MACE-MPA-0 (machine-learned potential) gives Ta2Nb2AsP3 (Cm) (1 + 1 superlattice) a bulk modulus B of 208 GPa.